DFT results

silicon monotelluride, ultrathin sheet | r2SCAN | VBM depth below vacuum 4.66 eV